First-principles data

| Compound | Symmetry | System | Method | Result |
|---|---|---|---|---|
| TiVO4 | Pnc2, no. 30 | -1% uniaxial strain along [001] | r2SCAN | first-shell V bond distance (max.) 2.000 angstrom; mean transverse strain ε_trans 0.337 % |
| V2TaTiC4 | P2/c | -0.75% biaxial strain in the (100) plane | PBE | first-shell V bond distance (max.) 2.134 angstrom; strain component in the direction normal to (100) 0.461 % |
| NbTaV2Si4 | Pmmm, no. 47 | at 16 GPa | PBEsol | first-shell V bond distance (max.) 2.878 angstrom; change in cell volume -7.396 % |
| Hf2TiVO8 | Cm, no. 8 | -1% biaxial strain in the (100) plane | r2SCAN | first-shell V bond distance (max.) 2.170 angstrom; strain component in the direction normal to (100) 0.910 % |
| Li3VO4 | Pmn21 | at 6 GPa | PBEsol | first-shell V bond distance (max.) 1.711 angstrom; change in cell volume -7.354 % |
| Ti3Nb2VN6 | Amm2 | - | r2SCAN | first-shell V bond distance (max.) 2.106 angstrom |
| MgV2O4 | Imma | - | PBE | first-shell V bond distance (max.) 2.060 angstrom |
| VMoCo2Si2 | Pmn21, no. 31 | -0.75% biaxial strain in the (001) plane | PBEsol | first-shell V bond distance (max.) 3.174 angstrom; strain component in the direction normal to (001) 0.603 % |
| Zr2WVO8 | Cmmm, no. 65 | - | r2SCAN | first-shell V bond distance (max.) 2.154 angstrom |
| HfTiV2O8 | P2, no. 3 | -0.8% biaxial strain in the (001) plane | PBE | first-shell V bond distance (max.) 2.002 angstrom; strain component in the direction normal to (001) 1.043 % |
| VNbO4 | Cmmm | +0.5% biaxial strain in the (001) plane | PBEsol | first-shell V bond distance (max.) 1.982 angstrom; strain component in the direction normal to (001) -0.460 % |
| Ti3VO8 | C222 | -3% uniaxial strain along [100] | PBEsol | first-shell V bond distance (max.) 1.955 angstrom; mean transverse strain ε_trans 1.350 % |
| Ta2Nb2VN5 | Imm2 | at 4 GPa | PBEsol | first-shell V bond distance (max.) 2.178 angstrom; change in cell volume -1.171 % |
| Sr2InVS6 | Pmm2, no. 25 | at 8 GPa | PBEsol | first-shell V bond distance (max.) 2.322 angstrom; change in cell volume -12.52 % |
| brannerite-type ZnV2O6 | C2/m | -1.2% uniaxial strain along [010] | r2SCAN | first-shell V bond distance (max.) 1.834 angstrom |
| Ti3VSi3Ge | Pm, no. 6 | +1% biaxial strain in the (010) plane | PBEsol | first-shell V bond distance (max.) 3.139 angstrom; strain component in the direction normal to (010) -0.986 % |
| Zr2TiVSi4 | Pmm2, no. 25 | at 12 GPa | r2SCAN | first-shell V bond distance (max.) 2.503 angstrom; change in cell volume -7.539 % |
| ScVAs3I3 | Pm | -1.2% biaxial strain in the (001) plane | PBE+D3(BJ) | first-shell V bond distance (max.) 2.891 angstrom; strain component in the direction normal to (001) 1.045 % |
| VTaSe4 | Cmmm | +1.5% uniaxial strain along [001] | PBE | first-shell V bond distance (max.) 2.606 angstrom; mean transverse strain ε_trans -0.428 % |
| V2WMoS8 | Pmm2, no. 25 | -1.6% biaxial strain in the (010) plane | PBE+D3(BJ) | first-shell V bond distance (max.) 2.351 angstrom |
| TaVO5 | P21/m, no. 11 | +1.2% biaxial strain in the (001) plane | PBEsol | first-shell V bond distance (max.) 1.975 angstrom; strain component in the direction normal to (001) -0.984 % |
| VCr3B3C | Amm2, no. 38 | -0.8% biaxial strain in the (001) plane | PBEsol | first-shell V bond distance (max.) 2.289 angstrom; strain component in the direction normal to (001) 0.512 % |
| NbWV2O8 | P2/m, no. 10 | +1% uniaxial strain along [100] | PBE | first-shell V bond distance (max.) 2.024 angstrom; mean transverse strain ε_trans -0.390 % |
| Ti3VSi4 | Pmmm, no. 47 | -1.5% biaxial strain in the (010) plane | PBE | first-shell V bond distance (max.) 2.839 angstrom; strain component in the direction normal to (010) 1.679 % |